{"formula": "Ti2N2O", "sg": "Cmc21", "xc": "DFT-PBE", "electron effective mass m* [m₀]": 0.94}
{"formula": "BiAgMg2O4", "sg": "Pmc2_1, No. 26", "xc": "DFT-PBE", "density of states N(E) averaged over approximately EF ± 0.4 eV [states/eV per atom]": 0.273}
{"formula": "Sn2Ge3C7", "sg": "P3m1, No. 156", "xc": "DFT-r2SCAN", "E_f [eV/atom]": 1.02}
{"formula": "AlIn3P2Sb2", "sg": "Amm2, No. 38", "xc": "PET-MAD-S 1.6 (machine-learned potential)", "Hill shear modulus [GPa]": 25.91, "polycrystalline Young's modulus (Hill) [GPa]": 67.13, "VRH Poisson's ratio": 0.295, "HV (empirical estimate) [GPa]": 3.913, "longitudinal sound speed in the polycrystalline material [km s⁻¹]": 4.264, "speed of sound (shear waves, polycrystal) [km s⁻¹]": 2.298}